First-principles data

We ran DFT (PBEsol) on a pseudomorphic Mo film on the bare MgO(100) surface (remark: the same calculation in r2SCAN+rVV10 missed its lab check on wetting) and found that its ΔEf (ML 1) per atom vs. unstrained bulk metal, negative for wetting is 3.09 eV, its incremental formation energy per atom of layer 2 vs. unstrained bulk metal is -0.26 eV, its incremental formation energy per atom of layer 3 vs. unstrained bulk metal is 0.34 eV, its energy per unit area to cover the bare substrate with one monolayer taken from the bulk metal is 5.62 J/m2 and its binding energy per atom of the first monolayer relative to free atoms (positive = bound) is 4.03 eV.
When pseudomorphic Cu on Ru(0001) is calculated with r²SCAN+rVV10 (remark: this method missed its lab check on wetting), the ΔEf (ML 1) per atom vs. unstrained bulk metal, negative for wetting is -0.20 eV, the incremental formation energy per atom of layer 2 vs. unstrained bulk metal is 0.05 eV, the incremental formation energy per atom of layer 3 vs. unstrained bulk metal is 0.08 eV, the energy per unit area to cover the bare substrate with one monolayer taken from the bulk metal is -0.51 J/m2, the binding energy per atom of the first monolayer relative to free atoms (positive = bound) is 4.34 eV and the burial energy per atom of the first monolayer, below the substrate's top layer is 0.89 eV.
We ran DFT (PBEsol) on a coherent epitaxial Ni film on Mo(110) (remark: the same calculation in r2SCAN+rVV10 missed its lab check on wetting) and found that its ΔEf (ML 1) per atom vs. unstrained bulk metal, negative for wetting is -0.24 eV, its incremental formation energy per atom of layer 2 vs. unstrained bulk metal is 0.49 eV, its incremental formation energy per atom of layer 3 vs. unstrained bulk metal is 0.33 eV, its energy per unit area to cover the bare substrate with one monolayer taken from the bulk metal is -0.57 J/m2, its binding energy per atom of the first monolayer relative to free atoms (positive = bound) is 5.70 eV and its burial energy per atom of the first monolayer, below the substrate's top layer is 0.65 eV.
When a coherent epitaxial Ir film on Au(111) is calculated with DFT (PBEsol) (remark: the same calculation in r2SCAN+rVV10 missed its lab check on wetting), the ΔEf (ML 1) per atom vs. unstrained bulk metal, negative for wetting is 1.54 eV, the incremental formation energy per atom of layer 2 vs. unstrained bulk metal is 0.06 eV, the incremental formation energy per atom of layer 3 vs. unstrained bulk metal is 0.17 eV, the energy per unit area to cover the bare substrate with one monolayer taken from the bulk metal is 3.42 J/m2, the binding energy per atom of the first monolayer relative to free atoms (positive = bound) is 6.83 eV and the burial energy per atom of the first monolayer, below the substrate's top layer is -0.50 eV.
When a pseudomorphic Rh film on the bare TiC(100) surface is calculated with DFT (PBEsol) (remark: the same calculation in r2SCAN+rVV10 missed its lab check on wetting), the ΔEf (ML 1) per atom vs. unstrained bulk metal, negative for wetting is 0.51 eV, the incremental formation energy per atom of layer 2 vs. unstrained bulk metal is 0.42 eV, the incremental formation energy per atom of layer 3 vs. unstrained bulk metal is 0.08 eV, the energy per unit area to cover the bare substrate with one monolayer taken from the bulk metal is 0.87 J/m2 and the binding energy per atom of the first monolayer relative to free atoms (positive = bound) is 6.17 eV.
We ran rev-vdW-DF2 on a coherent epitaxial Co film on Mo(100) (remark: the same calculation in r2SCAN+rVV10 missed its lab check on wetting) and found that its ΔEf (ML 1) per atom vs. unstrained bulk metal, negative for wetting is -0.30 eV, its incremental formation energy per atom of layer 2 vs. unstrained bulk metal is 0.28 eV, its incremental formation energy per atom of layer 3 vs. unstrained bulk metal is 0.23 eV, its energy per unit area to cover the bare substrate with one monolayer taken from the bulk metal is -0.49 J/m2, its binding energy per atom of the first monolayer relative to free atoms (positive = bound) is 5.47 eV and its burial energy per atom of the first monolayer, below the substrate's top layer is 0.59 eV.
When pseudomorphic Nb on clean Ta-terminated θ-TaN(0001) is calculated with rev-vdW-DF2 (remark: the same calculation in r2SCAN+rVV10 missed its lab check on wetting), the ΔEf (ML 1) per atom vs. unstrained bulk metal, negative for wetting is -0.21 eV, the incremental formation energy per atom of layer 2 vs. unstrained bulk metal is 0.13 eV, the incremental formation energy per atom of layer 3 vs. unstrained bulk metal is 0.10 eV and the energy per unit area to cover the bare substrate with one monolayer taken from the bulk metal is -0.45 J/m2.
When pseudomorphic Ni on Zn(0001) is calculated with DFT (PBEsol) (remark: the same calculation in r2SCAN+rVV10 missed its lab check on wetting), the ΔEf (ML 1) per atom vs. unstrained bulk metal, negative for wetting is 0.57 eV, the incremental formation energy per atom of layer 2 vs. unstrained bulk metal is 0.13 eV, the incremental formation energy per atom of layer 3 vs. unstrained bulk metal is 0.07 eV, the energy per unit area to cover the bare substrate with one monolayer taken from the bulk metal is 1.55 J/m2, the binding energy per atom of the first monolayer relative to free atoms (positive = bound) is 4.89 eV and the burial energy per atom of the first monolayer, below the substrate's top layer is -0.77 eV.
When pseudomorphic Zn on Ru(0001) is calculated with rev-vdW-DF2 (remark: the same calculation in r2SCAN+rVV10 missed its lab check on wetting), the ΔEf (ML 1) per atom vs. unstrained bulk metal, negative for wetting is -0.80 eV, the incremental formation energy per atom of layer 2 vs. unstrained bulk metal is -0.12 eV, the incremental formation energy per atom of layer 3 vs. unstrained bulk metal is -0.05 eV, the energy per unit area to cover the bare substrate with one monolayer taken from the bulk metal is -2.01 J/m2, the binding energy per atom of the first monolayer relative to free atoms (positive = bound) is 1.90 eV and the burial energy per atom of the first monolayer, below the substrate's top layer is 1.00 eV.
We ran DFT (PBEsol) on a pseudomorphic Ni film on the bare TiN(100) surface (remark: the same calculation in r2SCAN+rVV10 missed its lab check on wetting) and found that its ΔEf (ML 1) per atom vs. unstrained bulk metal, negative for wetting is 1.17 eV, its incremental formation energy per atom of layer 2 vs. unstrained bulk metal is 0.01 eV, its incremental formation energy per atom of layer 3 vs. unstrained bulk metal is 0.00 eV, its energy per unit area to cover the bare substrate with one monolayer taken from the bulk metal is 2.10 J/m2 and its binding energy per atom of the first monolayer relative to free atoms (positive = bound) is 4.29 eV.
We ran DFT (PBEsol) on pseudomorphic Fe on bare TiN(100) (remark: the same calculation in r2SCAN+rVV10 missed its lab check on wetting) and found that its ΔEf (ML 1) per atom vs. unstrained bulk metal, negative for wetting is 1.47 eV, its incremental formation energy per atom of layer 2 vs. unstrained bulk metal is -0.50 eV, its incremental formation energy per atom of layer 3 vs. unstrained bulk metal is 0.24 eV, its energy per unit area to cover the bare substrate with one monolayer taken from the bulk metal is 2.63 J/m2 and its binding energy per atom of the first monolayer relative to free atoms (positive = bound) is 4.19 eV.
We ran r²SCAN+rVV10 on a coherent epitaxial Mo film on Nb(110) (remark: this method missed its lab check on wetting) and found that its ΔEf (ML 1) per atom vs. unstrained bulk metal, negative for wetting is 0.32 eV, its incremental formation energy per atom of layer 2 vs. unstrained bulk metal is 0.05 eV, its incremental formation energy per atom of layer 3 vs. unstrained bulk metal is 0.10 eV, its energy per unit area to cover the bare substrate with one monolayer taken from the bulk metal is 0.67 J/m2, its binding energy per atom of the first monolayer relative to free atoms (positive = bound) is 5.66 eV and its burial energy per atom of the first monolayer, below the substrate's top layer is -0.38 eV.
We ran RPBE on a coherent epitaxial V film on Pd(111) (remark: the same calculation in r2SCAN+rVV10 missed its lab check on wetting; the slab's magnetism may be an artefact) and found that its ΔEf (ML 1) per atom vs. unstrained bulk metal, negative for wetting is 0.41 eV, its incremental formation energy per atom of layer 2 vs. unstrained bulk metal is -0.21 eV, its incremental formation energy per atom of layer 3 vs. unstrained bulk metal is 0.08 eV, its energy per unit area to cover the bare substrate with one monolayer taken from the bulk metal is 0.96 J/m2, its binding energy per atom of the first monolayer relative to free atoms (positive = bound) is 4.42 eV and its burial energy per atom of the first monolayer, below the substrate's top layer is -1.17 eV.
We ran rev-vdW-DF2 on a coherent epitaxial Rh film on W(100) (remark: the same calculation in r2SCAN+rVV10 missed its lab check on wetting) and found that its ΔEf (ML 1) per atom vs. unstrained bulk metal, negative for wetting is -1.20 eV, its incremental formation energy per atom of layer 2 vs. unstrained bulk metal is 0.35 eV, its incremental formation energy per atom of layer 3 vs. unstrained bulk metal is 0.28 eV, its energy per unit area to cover the bare substrate with one monolayer taken from the bulk metal is -1.91 J/m2, its binding energy per atom of the first monolayer relative to free atoms (positive = bound) is 7.31 eV and its burial energy per atom of the first monolayer, below the substrate's top layer is 1.69 eV.
When pseudomorphic Nb on W(110) is calculated with rev-vdW-DF2 (remark: the same calculation in r2SCAN+rVV10 missed its lab check on wetting), the ΔEf (ML 1) per atom vs. unstrained bulk metal, negative for wetting is -0.55 eV, the incremental formation energy per atom of layer 2 vs. unstrained bulk metal is -0.09 eV, the incremental formation energy per atom of layer 3 vs. unstrained bulk metal is 0.03 eV, the energy per unit area to cover the bare substrate with one monolayer taken from the bulk metal is -1.23 J/m2 and the burial energy per atom of the first monolayer, below the substrate's top layer is 0.34 eV.
We ran RPBE on pseudomorphic Re on Rh(100) (remark: the same calculation in r2SCAN+rVV10 missed its lab check on wetting) and found that its ΔEf (ML 1) per atom vs. unstrained bulk metal, negative for wetting is 0.64 eV, its incremental formation energy per atom of layer 2 vs. unstrained bulk metal is 0.02 eV, its incremental formation energy per atom of layer 3 vs. unstrained bulk metal is -0.03 eV, its energy per unit area to cover the bare substrate with one monolayer taken from the bulk metal is 1.39 J/m2, its binding energy per atom of the first monolayer relative to free atoms (positive = bound) is 6.40 eV and its burial energy per atom of the first monolayer, below the substrate's top layer is -1.16 eV.
We ran r²SCAN+rVV10 on a coherent epitaxial Pt film on Ti(0001) (remark: this method missed its lab check on wetting; the slab's magnetism may be an artefact) and found that its ΔEf (ML 1) per atom vs. unstrained bulk metal, negative for wetting is -1.42 eV, its incremental formation energy per atom of layer 2 vs. unstrained bulk metal is 0.46 eV, its incremental formation energy per atom of layer 3 vs. unstrained bulk metal is 0.30 eV, its energy per unit area to cover the bare substrate with one monolayer taken from the bulk metal is -3.07 J/m2, its binding energy per atom of the first monolayer relative to free atoms (positive = bound) is 7.53 eV and its burial energy per atom of the first monolayer, below the substrate's top layer is 0.28 eV.
We ran r²SCAN+rVV10 on pseudomorphic Nb on Al(100) (remark: this method missed its lab check on wetting) and found that its ΔEf (ML 1) per atom vs. unstrained bulk metal, negative for wetting is 0.48 eV, its incremental formation energy per atom of layer 2 vs. unstrained bulk metal is 0.08 eV, its incremental formation energy per atom of layer 3 vs. unstrained bulk metal is 0.11 eV, its energy per unit area to cover the bare substrate with one monolayer taken from the bulk metal is 0.96 J/m2, its binding energy per atom of the first monolayer relative to free atoms (positive = bound) is 6.28 eV and its burial energy per atom of the first monolayer, below the substrate's top layer is -0.91 eV.
When a coherent epitaxial V film on Au(110) is calculated with RPBE (remark: the same calculation in r2SCAN+rVV10 missed its lab check on wetting; includes a change of the substrate itself), the ΔEf (ML 1) per atom vs. unstrained bulk metal, negative for wetting is 0.92 eV, the incremental formation energy per atom of layer 2 vs. unstrained bulk metal is 0.84 eV, the energy per unit area to cover the bare substrate with one monolayer taken from the bulk metal is 1.19 J/m2, the binding energy per atom of the first monolayer relative to free atoms (positive = bound) is 3.91 eV and the burial energy per atom of the first monolayer, below the substrate's top layer is -0.58 eV.
We ran rev-vdW-DF2 on a pseudomorphic Zn film on the bare ZrN(100) surface (remark: the same calculation in r2SCAN+rVV10 missed its lab check on wetting) and found that its ΔEf (ML 1) per atom vs. unstrained bulk metal, negative for wetting is 0.34 eV, its incremental formation energy per atom of layer 2 vs. unstrained bulk metal is 0.09 eV, its incremental formation energy per atom of layer 3 vs. unstrained bulk metal is 0.10 eV, its energy per unit area to cover the bare substrate with one monolayer taken from the bulk metal is 0.52 J/m2 and its binding energy per atom of the first monolayer relative to free atoms (positive = bound) is 0.76 eV.
We ran r²SCAN+rVV10 on pseudomorphic W on Ir(100) (remark: this method missed its lab check on wetting) and found that its ΔEf (ML 1) per atom vs. unstrained bulk metal, negative for wetting is 0.27 eV, its incremental formation energy per atom of layer 2 vs. unstrained bulk metal is 0.08 eV, its incremental formation energy per atom of layer 3 vs. unstrained bulk metal is 0.51 eV, its energy per unit area to cover the bare substrate with one monolayer taken from the bulk metal is 0.59 J/m2, its binding energy per atom of the first monolayer relative to free atoms (positive = bound) is 8.08 eV and its burial energy per atom of the first monolayer, below the substrate's top layer is -1.10 eV.
When a coherent epitaxial Ni film on Cu(111) is calculated with rev-vdW-DF2 (remark: the same calculation in r2SCAN+rVV10 missed its lab check on wetting), the ΔEf (ML 1) per atom vs. unstrained bulk metal, negative for wetting is 0.26 eV, the incremental formation energy per atom of layer 2 vs. unstrained bulk metal is 0.05 eV, the incremental formation energy per atom of layer 3 vs. unstrained bulk metal is 0.01 eV, the energy per unit area to cover the bare substrate with one monolayer taken from the bulk metal is 0.74 J/m2 and the burial energy per atom of the first monolayer, below the substrate's top layer is -0.21 eV.
When a coherent epitaxial Nb layer on the clean WC(0001) surface with W as the outermost substrate layer is calculated with DFT (PBEsol) (remark: the same calculation in r2SCAN+rVV10 missed its lab check on wetting), the ΔEf (ML 1) per atom vs. unstrained bulk metal, negative for wetting is -0.07 eV, the incremental formation energy per atom of layer 2 vs. unstrained bulk metal is 0.08 eV, the incremental formation energy per atom of layer 3 vs. unstrained bulk metal is 0.08 eV and the energy per unit area to cover the bare substrate with one monolayer taken from the bulk metal is -0.14 J/m2.
When a coherent epitaxial Re film on Ir(111) is calculated with r²SCAN+rVV10 (remark: this method missed its lab check on wetting), the ΔEf (ML 1) per atom vs. unstrained bulk metal, negative for wetting is 0.09 eV, the incremental formation energy per atom of layer 2 vs. unstrained bulk metal is -0.19 eV, the incremental formation energy per atom of layer 3 vs. unstrained bulk metal is -0.04 eV, the energy per unit area to cover the bare substrate with one monolayer taken from the bulk metal is 0.21 J/m2, the binding energy per atom of the first monolayer relative to free atoms (positive = bound) is 7.87 eV and the burial energy per atom of the first monolayer, below the substrate's top layer is -0.77 eV.